First-principles data

rock-salt SrS (space group Fm-3m) by WC => computed Eg 2.31 eV; vs experiment: band gap = 4.1 eV (298 K)
SiGe (space group Amm2) by PBE0 => computed Eg 1.66 eV; vs experiment: Si0.5Ge0.5 (alloy, amorphous): optical gap = 1.45 eV (film, hydrogenated a-Si,Ge:H, about 50 at.% Ge, glow discharge, Tauc plot)
tetragonal CaMnFeP2 (space group I-4m2), +2% equibiaxial strain in (001) by WC => computed Eg 0.00 eV
cubic IrAl (space group Pm-3m), keeping the FeAl lattice by HSEsol => computed Eg 0.00 eV
HfN (space group P63/mmc), +1.2% uniaxial strain along [0001] by PBE => computed Eg 0.00 eV; vs experiment: unstrained HfN (Fm-3m): band gap = 0 eV (a metal, no gap)
NbSbO5 (space group Cc), -1.6% biaxial strain in the (001) plane by HSE06@PBE => computed Eg 3.91 eV
10H-SiC (space group P3m1), +3.6% uniaxial strain along [1-100], other dimensions held by PBE => computed Eg 1.81 eV; vs experiment: unstrained SiC (6H): band gap = 3.0 eV (approximate value)
AlN, +2.4% strain along the [11-20] axis, no transverse cell relaxation by HSE06@PBE => computed Eg 5.24 eV; vs experiment: unstrained AlN (wurtzite, P63mc): band gap = 6.2 eV (300 K, direct)
monoclinic Ga2Al3P3As2 (space group Cm), (100) biaxial strain, ε∥ = -4.5%, ε⊥ = 0 by PBE0@PBE => computed Eg 2.30 eV
orthorhombic Ta2O5 (space group Cmmm), -1.5% [001] uniaxial strain by PBE => computed Eg 2.30 eV; vs experiment: unstrained Ta2O5 (phase not stated): band gap = 4.0 eV (approximate)
alpha-Li3N by PBEsol+D3(BJ) => computed Eg 1.08 eV; vs experiment: band gap = 2.2 eV (300 K)
monoclinic SnPI (space group Cm), strained +2.25% in shear between [010] and [001] by HSE06@PBE => computed Eg 0.97 eV
GaB3N3P (space group Pmm2) by LDA => computed Eg 1.50 eV
monoclinic VMoCl4 (space group P2/m) by WC => computed Eg 0.00 eV
monoclinic ZnCd2Hg3S3Te3 (space group Cm) by LDA => computed Eg 0.00 eV
orthorhombic B3NP2 (space group Imm2), +1% equibiaxial strain in (100) by GLLB-SC => computed Eg 0.98 eV
monoclinic GeSi5N8 (space group Pm), (001) biaxial strain, ε∥ = -3%, ε⊥ = 0 by HSE06@PBE => computed Eg 5.94 eV
Pt3Zn (space group Pm-3m), on the lattice of Ag3Zn by PBE => computed Eg 0.00 eV
trigonal GeSi3O8 (space group P3) by TPSS => computed Eg 5.16 eV
alpha-Fe2O3 (space group R-3c), spins ferromagnetic by WC => computed Eg 0.00 eV; vs experiment: Fe2O3 (α, R-3c): band gap = 2.2 eV (pure)
trigonal Cd2ZnCl6 (space group P-3m1), +3% [11-20] uniaxial strain by PBE+D4 => computed Eg 3.59 eV
trigonal NbW2MoS8 (space group P3m1), -2% equibiaxial strain in (0001) by LDA => computed Eg 0.00 eV
SnS2 (space group I-42d) by GW (G0W0@LDA) => computed Eg 3.04 eV; vs experiment: SnS2 (P-3m1): band gap = 2.28 eV (single crystal, 300 K, indirect, XPS and IPES)
Mo4S4SeTe3 (space group P3m1) by PBE+D3(BJ) (remark: doubtful: the gap is so narrow that the bands may be crossed or inverted) => computed Eg 0.07 eV